According to r2SCAN, LaAu2Al4Si in P4/nmm, #129 has an average net Bader charge per La atom of 1.52 e, an average net Bader charge per Au atom of -3.29 e, an average net Bader charge per Al atom of 1.75 e and an average net Bader charge per Si atom of -1.93 e. According to r²SCAN+U, CrPaSb2O8 in Cmmm, #65 has a formation energy of -2.3 eV atom⁻¹. At the r2SCAN level, Ba13Nb14O42 in P-1, #2 shows a single-crystal elastic constant C11 of 331 GPa, a single-crystal elastic constant C12 of 122 GPa, a single-crystal elastic constant C13 of 108 GPa, a single-crystal elastic constant C22 of 318 GPa, a single-crystal elastic constant C23 of 120 GPa and a single-crystal elastic constant C33 of 332 GPa. At the r2SCAN level, Cr3MnAs4 in P2/m shows a 3d-projected local density of states at the Fermi level per eV per chromium atom of 0.26, a 3d-projected local density of states at the Fermi level per eV per manganese atom of 0.18, a 4s-projected local density of states at the Fermi level per eV per arsenic atom of 0.024 and a 4p-projected local density of states at the Fermi level per eV per arsenic atom of 0.20.